Simulation summary

At the r²SCAN molecular dynamics level, the recoil ejection of S from the surface of ML MoS2 (outermost S atom with 3 S-Mo bonds to the surface, 6.535 eV recoil along the outward surface normal, 1.40 nm² cell, 0 K, single trajectory) shows a net upward shift of the sulfur atom 8.77 fs into the trajectory of 0.53 angstrom, a net upward shift of the sulfur atom 19.62 fs into the trajectory of 1.05 angstrom, a net upward shift of the sulfur atom 35.22 fs into the trajectory of 1.57 angstrom, a net upward shift of the sulfur atom 55.25 fs into the trajectory of 2.01 angstrom and a net upward shift of the sulfur atom 84.97 fs into the trajectory of 2.53 angstrom.